Formula & Symmetry & Method & Result \\
\hline
Zn2Ge3O8 & C2/m & r2SCAN & rigidity modulus 63 GPa; Young's modulus (Y) 167 GPa \\
Cd$_{2}$BaO$_{3}$ & Imm2, orthorhombic & evGW0 & computed band gap 1.94 eV \\